{"formula": "VZn₂O₄", "sg": "No. 74", "xc": "r2SCAN+U", "bulk modulus B0 [GPa]": 182}